PBEsol run on Fe5CoPd4 (space group #65) finished: mean atomic volume = 12.8 Å³ per atom
r2SCAN run on Tl2WBr6 (space group #225), -2% biaxial strain in the (111) plane finished: mean atomic volume = 29.9 Å³ per atom
r2SCAN run on VMoNi8 (space group #83), +1.6% uniaxial strain along [100] finished: unit-cell parameter c = 3.462 Å, crystallographic density Dx = 9.220 g/cm³, mean nearest-neighbour distance = 2.468 Å, shortest Ni–neighbor distance in the first coordination shell = 2.455 Å, largest Ni–ligand distance in the first coordination shell = 2.573 Å, average transverse strain = -0.581 %
PET-OMat-S (machine-learned potential) run on TiNi5As (space group #123) finished: formation energy = -0.36 eV per atom
PET-OMat-S (machine-learned potential) run on CrBO4 (space group I-4) (remark: without LO-TO splitting) finished: highest Γ-point phonon frequency = 915 cm⁻¹
r²SCAN-L run on MgNi2TaO6 (space group #146) finished: density of states within about 0.2 eV of the Fermi energy = 0.226 states/eV per atom, spin polarisation in the vicinity of the Fermi level = 100 %, maximum spin magnetic moment on a single atom = 1.254 Bohr magnetons
SevenNet-l3i5 (machine-learned potential) run on Hg2Zn3Se2STe2 (space group P1), P1 order with 59% unlike pairs finished: shear sound speed (polycrystalline) = 1.635 km/s, Debye temperature from elastic constants = 180.3 K
HSE06+D3(BJ) run on C5H11NO2 (space group #14), at 6 GPa finished: theoretical VBM–CBM gap = 7.43 eV